Q: What does r2SCAN meta-GGA give for a Hf₂RuGe₂(100) slab [No. 127] (12.8 Å film)?
A: The mean distance to the nearest neighbour is 2.596 Å, the distance between the film's outermost nuclei is 12.07 Å and the shortest distance between two atoms is 2.479 Å.

Task: estimate the r2SCAN meta-GGA result for the (110) surface of TiMn2Al [Fm-3m] (6.2 Å film) (remark: doubtful).
Answer: mean distance to the nearest neighbour 2.584 Å, distance between the film's outermost nuclei 4.465 Å and shortest distance between two atoms 2.562 Å

Task: estimate the DFT (PBEsol) result for a BaNiZnAs₂(100) slab [No. 119] (8.2 Å film).
Answer: mean distance to the nearest neighbour 2.556 Å, distance between the film's outermost nuclei 7.338 Å and shortest distance between two atoms 2.285 Å

Task: estimate the HSE06 hybrid DFT result for the (11-20) surface of GaBNP [P3m1] (7.9 Å film).
Answer: mean distance to the nearest neighbour 1.711 Å, distance between the film's outermost nuclei 6.817 Å and shortest distance between two atoms 1.396 Å

Task: estimate the r2SCAN meta-GGA result for a Ti₄SiBi₂(101) slab [No. 140] (4.4 Å film).
Answer: mean distance to the nearest neighbour 2.597 Å, distance between the film's outermost nuclei 3.746 Å and shortest distance between two atoms 2.415 Å

Q: What does r2SCAN meta-GGA give for a NiSn(101̄1) slab [No. 191] (5.2 Å film)?
A: The mean distance to the nearest neighbour is 2.510 Å, the distance between the film's outermost nuclei is 4.913 Å and the shortest distance between two atoms is 2.460 Å.

Task: estimate the r2SCAN meta-GGA result for a NbAu₂Ag(112̄0) slab [No. 160] (7.3 Å film).
Answer: mean distance to the nearest neighbour 2.741 Å, distance between the film's outermost nuclei 5.861 Å and shortest distance between two atoms 2.471 Å

Q: What does HSE06 hybrid DFT give for the (100) surface of SrLaAgSe3 [P21/m] (7.6 Å film)?
A: The mean distance to the nearest neighbour is 2.791 Å, the distance between the film's outermost nuclei is 6.840 Å and the shortest distance between two atoms is 2.694 Å.

Q: What does r2SCAN meta-GGA give for the (001) surface of Ca4FeO5 [I4/m] (9.4 Å film)?
A: The mean distance to the nearest neighbour is 2.262 Å, the distance between the film's outermost nuclei is 7.083 Å and the shortest distance between two atoms is 2.146 Å.

Q: What does r2SCAN meta-GGA give for a W₂B₃(100) slab [No. 44] (6.1 Å film)?
A: The mean distance to the nearest neighbour is 1.906 Å, the distance between the film's outermost nuclei is 4.666 Å and the shortest distance between two atoms is 1.666 Å.

Task: estimate the r2SCAN meta-GGA result for a Ti₂AgCu₃(112̄0) slab [No. 156] (8.1 Å film).
Answer: mean distance to the nearest neighbour 2.462 Å, distance between the film's outermost nuclei 7.839 Å and shortest distance between two atoms 2.318 Å

Task: estimate the r2SCAN meta-GGA result for the (001) surface of VPt3 [P21/m] (8.9 Å film) (remark: doubtful).
Answer: mean distance to the nearest neighbour 2.642 Å, distance between the film's outermost nuclei 6.792 Å and shortest distance between two atoms 2.612 Å